the reaction Al(CH3CH(CH2)CH3)2(EtCp)* → Al(CH3CH(CH2)CH3)2* + (EtCp)* on Al-terminated RuAl(100) by harmonic transition-state theory on r2SCAN+rVV10//rev-vdW-DF2 (remark: the same calculation in rev-vdW-DF2 missed its lab check on barriers; no saddle, and the path may rise further) -> log10 of the forward rate constant in s⁻¹ (200 °C) 11.1, log10 of the forward rate constant in s⁻¹ (300 °C) 11.3, log10 of the forward rate constant in s⁻¹ (400 °C) 11.4, log10 of the backward rate constant in s⁻¹ (300 °C, per site at unit coverages) 10.7, log10 of the reaction probability per collision from the gas (300 °C) 0.0
reaction Al(CH3)* + H* → Al* + CH4* on Al-terminated θ-CuAl2(001) by harmonic transition-state theory on r2SCAN+rVV10//rev-vdW-DF2 (remark: the same calculation in rev-vdW-DF2 missed its lab check on barriers; a lower minimum lies just before the saddle) -> log10 of the forward rate constant in s⁻¹ (200 °C, per site at unit coverages) -4.5, log10 of the forward rate constant in s⁻¹ (300 °C, per site at unit coverages) -1.6, log10 of the forward rate constant in s⁻¹ (400 °C, per site at unit coverages) 0.5
the reaction Ir(CO)2* → Ir(CO)* + CO* on Si-terminated IrSi(011) (axes b < a < c) by harmonic transition-state theory on optB88-vdW//rev-vdW-DF2 (remark: the same calculation in rev-vdW-DF2 missed its lab check on barriers; the barrier may be too low, as DFT didn't follow the whole path) -> log10 of the forward rate constant in s⁻¹ (200 °C) 0.1, log10 of the forward rate constant in s⁻¹ (300 °C) 2.2, log10 of the forward rate constant in s⁻¹ (400 °C) 3.7, log10 of the backward rate constant in s⁻¹ (300 °C, per site at unit coverages) 6.9
the reaction CHCHCHCCHCHO* → CHCHCHCCHCO* + H* on Ir(111) by harmonic transition-state theory on RPBE//rev-vdW-DF2 -> log10 of the forward rate constant in s⁻¹ (200 °C) 12.3, log10 of the forward rate constant in s⁻¹ (300 °C) 12.4, log10 of the forward rate constant in s⁻¹ (400 °C) 12.5, log10 of the backward rate constant in s⁻¹ (300 °C, per site at unit coverages) 8.3
Mo(H2O)(NH)_ads → Mo(NH)_ads + H2O_ads on Mo2N(001) (β phase, Mo/N surface termination) by harmonic transition-state theory on r2SCAN+rVV10//rev-vdW-DF2 (remark: the same calculation in rev-vdW-DF2 missed its lab check on barriers) -> log10 of the forward rate constant in s⁻¹ (200 °C) 6.7, log10 of the forward rate constant in s⁻¹ (300 °C) 7.7, log10 of the forward rate constant in s⁻¹ (400 °C) 8.4
the reaction Al(CH3)F* → AlF* + CH3* on Al-terminated Al3Ti(110) by harmonic transition-state theory on r2SCAN+rVV10//rev-vdW-DF2 (remark: the same calculation in rev-vdW-DF2 missed its lab check on barriers) -> log10 of the forward rate constant in s⁻¹ (200 °C) 6.0, log10 of the forward rate constant in s⁻¹ (300 °C) 7.5, log10 of the forward rate constant in s⁻¹ (400 °C) 8.3, log10 of the backward rate constant in s⁻¹ (300 °C, per site at unit coverages) 13.1
reaction Ru(EtCp)(dmpd)* → Ru(CH3C(CH)CHC(CH2)CH3)(EtCp)* + H* on Ru(0001) precovered with 10.1 H per nm², 1.59 nm² cell, dmpd: 2,4-dimethylpentadienyl by harmonic transition-state theory on r2SCAN+rVV10//rev-vdW-DF2 (remark: the same calculation in rev-vdW-DF2 missed its lab check on clean surfaces' barriers; the search may have missed a lower arrangement of the layer; may be too fast, as any rise to the separated fragments isn't counted) -> log10 of the forward rate constant in s⁻¹ (200 °C) 9.3, log10 of the forward rate constant in s⁻¹ (300 °C) 9.9, log10 of the forward rate constant in s⁻¹ (400 °C) 10.4
reaction Ta((CH3)3CN)(N(CH3)2)(NH2)* + H* → Ta((CH3)3CN)(NH2)* + HN(CH3)2* on N-terminated ε-TaN(10-11) by harmonic transition-state theory on rev-vdW-DF2 (remark: this method missed its lab check on barriers; the saddle is only one stage's, and another may be higher; a much lower path may exist; DFT didn't follow the whole path) -> log10 of the forward rate constant in s⁻¹ (200 °C, per site at unit coverages) -8.9, log10 of the forward rate constant in s⁻¹ (300 °C, per site at unit coverages) -5.1, log10 of the forward rate constant in s⁻¹ (400 °C, per site at unit coverages) -2.5, log10 of the backward rate constant in s⁻¹ (300 °C, per site at unit coverages) 2.6